First-principles data

BaGaLiP2 (C2/m), (100) surface plane, 16.2 Å thick by HSE12 → electron affinity 2.39 eV
AsBi3Se3 (P21/m), (010) surface plane, 10.5 Å thick by HSE06 → electron affinity 4.52 eV
MgPb2Se4Sn (C2/m), (010) surface plane, 8.3 Å thick by PBEsol → electron affinity 3.69 eV
Hg2S4Si (I-42m), (100) surface plane, 8.7 Å thick by LDA → electron affinity 4.71 eV
S4ScTa (P2/m), 2D sheet, 2 monolayers by HSE06+D3 → electron affinity 5.85 eV
Cd6SSe5 (P31m), (10-10) surface plane, 6.4 Å thick by HSE06 → electron affinity 3.78 eV
CdNiF4 (Cmmm), (010) surface, 10.4 Å film by vdW-DF2 → electron affinity 6.07 eV
Na5Cl4Br (C2/m), (110) surface, 11.4 Å film by r2SCAN+D4 → electron affinity 1.56 eV
ClHNiO (P63mc), (11-20) surface plane, 6.6 Å thick by r2SCAN+rVV10 → electron affinity 4.83 eV
BGa4P4Sb (R3m), (11-20) surface plane, 7.6 Å thick by r2SCAN → electron affinity 4.34 eV
Br6GeTlY, slab model of the (11-20) surface, about 14 Å thick, orientation given in the ordered crystal's axes, with chlorine in place of the outermost bromine by HISS → electron affinity 2.66 eV
Na2RbSe4Ta (I-42m), (100) surface plane, 11.3 Å thick by HSE06 → electron affinity 3.53 eV
Al2O3 (C2/c), (010) surface plane, 5.7 Å thick by optB86b-vdW → electron affinity 3.77 eV; vs experimental value: Al2O3 (phase not stated): electron affinity 1.92 eV
PtS2, neutral Pt-on-S antisite in a sheet, 36-atom cell by HSE06 (remark: doubtful) → electron affinity 4.21 eV
BaIn2Te4 (I422), (100) surface plane, 4.2 Å thick by r2SCAN+D3(BJ)-ATM → electron affinity 3.59 eV
ordered Sc0.5Al0.5N (P4/nmm), (001) surface plane, 8.4 Å thick by PBEsol → electron affinity 2.44 eV
ordered Hg0.5Zn0.5S (Pmc21), (010) surface plane, 6.9 Å thick by r2SCAN+D3(BJ)-ATM → electron affinity 4.23 eV
Ruddlesden-Popper Fe2O6Sr3, (101) surface plane, 3.7 Å thick by HSEsol (remark: not the ground state; doubtful: this k-mesh is coarse for a metal) → electron affinity 2.08 eV
LiMgH3 (R-3), (11-20) surface, 7.4 Å film by HSE06 → electron affinity 1.67 eV
HfLaO6Sb (P312), (11-20) surface plane, 8.1 Å thick by PBEsol → electron affinity 4.26 eV
PbSSeSn (Pm), 2D sheet, 1-layer by rVV10 (remark: doubtful) → electron affinity 4.16 eV
Cs2PbF6 (P-3m1), (11-20) surface, 12.8 Å film by HSE06 → electron affinity 3.80 eV
CaPS3 (R-3), 2D sheet, 1-layer by rVV10 → electron affinity 4.14 eV
ordered Rb0.8K0.2F (I4/m), (110) surface plane, 12.4 Å thick by LDA → electron affinity 1.09 eV
Mn2GeO4, (010) film, about 14 Å thick, with Mg for the outermost Mn by r2SCAN → electron affinity 3.38 eV
KScSe2 (R-3m), (11-20) surface, 3.9 Å film by HSE06 → electron affinity 2.35 eV
GaO4Ta (Pna21), (100) surface plane, 8.4 Å thick by r2SCAN → electron affinity 4.37 eV
CrLi2NaO4 (I-42m), (100) surface plane, 12.5 Å thick by HISS (remark: doubtful: this k-mesh is coarse for a metal) → electron affinity 4.48 eV
SnI2 (C2/m), sheet, 1 layer by HSE03 → electron affinity 3.68 eV
AsBiS3 (Pnma), (001) surface plane, 19.5 Å thick by r2SCAN+rVV10 → electron affinity 4.51 eV
Pb2CdSeTe2 (P3m1), (11-20) surface, 10.9 Å film by HISS → electron affinity 3.71 eV
RbCl2 (I4/mmm), (100) surface, 9.0 Å film by PBEsol → electron affinity 4.16 eV